Calculated properties

PET-MAD-S 1.6 (machine-learned potential) predicts that rhombohedral Al7PAs4Sb2 in #160 has a lowest optical phonon at the zone centre (negative if imaginary) of 37.60 cm⁻¹. HSE06+D3 gives GeF4 in C2/c (+3% biaxial strain in the (010) plane) a lattice constant a of 9.469 Å, a lattice constant b of 4.403 Å, a lattice constant c of 8.800 Å, a density of 3.019 g/cm³, a mean distance to the nearest neighbour of 1.690 Å and a shortest distance from F to its first shell of neighbours of 1.690 Å. Measurements on unstrained GeF4 (phase not stated) find a density of 3.148 g/cm³ (78 K). DFT-r2SCAN gives MgVGaO4 in Imma a formation energy of -2.6 eV per atom. SOGGA predicts that monoclinic ordered Cd0.1Hg0.1Zn0.8Se0.6Te0.4 in #5 has a formation energy of -0.4 eV per atom. DFT-PBEsol gives tetragonal Sc2NiPd in #123 a density of states within about 0.4 eV of the Fermi level of 0.715 states/eV per atom. DFT-HSE06 gives tetragonal KLiCrO4 in #82 (-1% equibiaxial strain in (001)) a strain normal to the (001) plane of 1.284 %. HSE06@PBE gives cubic Rb2AgBiBr6 in #225 a computed smallest direct gap of 3.244 eV. DFT (LDA) gives cubic Mn4CuTe8 in #216 a magnetic moment of 1.0 μB per atom. DFT-r2SCAN gives tetragonal Ti5ZnTl2 in #139 a formation energy of 0.0 eV per atom. PET-OMat-S (machine-learned potential) predicts that rhombohedral ordered Ge0.8Sn0.2Se0.4Te0.6 in #166 has a lowest optical phonon at the zone centre (negative if imaginary) of -88.20 cm⁻¹. DFT-r2SCAN gives trigonal ordered Hg0.5Cd0.5Se0.5Te0.5 in #156 (uniaxial strain ε = +2.4% along [1-100]) a mean transverse strain of -0.859 %. PET-OMAD-S (machine-learned potential) gives Ba4Ge in I4/m a shear modulus (Hill average) of 6.96 GPa, a Young's modulus (Hill average) of 17.15 GPa, an elastic constant C11 of 14.45 GPa, an elastic constant C12 of 9.53 GPa, an elastic constant C13 of 4.06 GPa and an elastic constant C33 of 34.60 GPa. DFT-PBEsol predicts that monoclinic Rh2Pt4In7Sn in #6 (uniaxial strain ε = +0.8% along [100]) has a volume of 21 Å³ per atom. DFT-PBEsol predicts that Hf5C4N in R-3m has a volume of 12 Å³ per atom. DFT-r2SCAN gives In2Al4PSb5 in P3m1 a density of 4.551 g/cm³, a mean distance to the nearest neighbour of 2.654 Å, a lattice constant a of 4.360 Å, a lattice constant c of 21.66 Å and a mean distance from the Al site to its 4 nearest neighbours of 2.658 Å. SevenNet-0 (machine-learned potential) predicts that orthorhombic MoCu3S4 in #46 (remark: doubtful: it relaxed to a cell whose proportions differ from the given one's by over 8%) has a highest zone-centre vibration of the computed cell of 394.4 cm⁻¹ and an energy relative to the P-43m order of 208.0 meV/atom.